Be5Zr (P6/mmm): calculated and measured properties

Lattice constant c. Calculations give 3.444 Å with GGA-PBEsol, 3.461 Å with r²SCAN and 3.456 Å with GGA-PBE. Experiment gives 3.485 Å (CaCu5 type).

Lattice constant a. Calculations give 4.538 Å with GGA-PBEsol, 4.563 Å with GGA-PBE and 4.564 Å with r²SCAN. In the lab it is 4.564 Å (CaCu5 type).

Density. Calculations give 3.63 g/cm³ with r²SCAN, 3.629 g/cm³ with GGA-PBE, 3.685 g/cm³ with GGA-PBEsol and 3.64 g/cm³ with r2SCAN+rVV10. Measurements give 3.598 g/cm³ (X-ray density).